Computed values

PET-MAD-S 1.6 (machine-learned potential) predicts that epsilon-iron monosilicide (No. 198) (-4.5% equibiaxial strain in (110), other strain components zero) has an energy relative to the unstrained cell of 80.73 meV/atom and a mean in-plane stress, positive in tension of -29.71 GPa.